Simulation summary

## TiZnSb (P4/nmm, #129)
PBEsol+DMFT results
computed band gap: 0.00 eV

## SrAl2GaSi (I4mm, #107)
LDA (VWN) results
computed band gap: 0.00 eV

## PdAgZn2 (Fm-3m, #225)
revTPSS results
computed band gap: 0.00 eV

## GeBiTe3 (R-3), +1.5% uniaxial strain along [1-100]
HSE06+D3(BJ) results
computed band gap: 0.60 eV

## Rh2Pt (Immm, #71)
PBEsol results
computed band gap: 0.00 eV

## MgZrN2 (R-3m, #166)
PBEsol results
computed band gap: 1.01 eV

## TaZrCrRu (P4mm, #99), in the unit cell of TaNbCrRu
r2SCAN results
computed band gap: 0.00 eV

## SnSi3O8 (P2/m)
MS2 results
computed band gap: 3.64 eV

## Ti3Sn (Pmmn, #59), in the unit cell of Ti3Al
r2SCAN+D3(BJ)+SOC results
computed band gap: 0.00 eV

## Ta2PtPd (Cmmm, #65), +1% equibiaxial strain in (001)
PBEsol+DMFT results
computed band gap: 0.00 eV

## AgCuCdSiS4 (I-4, #82)
PBEsol results
computed band gap: 0.90 eV

## Sn7C (Cm)
HSE06 results
computed band gap: 0.00 eV